DFT results

Within SCAN+rVV10, KFeO6I (space group P312) (at 5 GPa) is found to have a volume of 13.2 Å³ per atom.
Within DFT (r2SCAN), MnAu9Pt2 (space group P4/mmm) is found to have a net magnetic moment of 0.39 μB per atom.
Ti3Pt2Ni (space group P21/m) was studied in DFT (PBEsol), where its mean distance from the Ti site to its first shell of neighbours equals 2.802 Å.
C2H4N4 (space group P21/c) (at 0.5 GPa) was studied in DFT (LDA), where its calculated band gap equals 4.68 eV.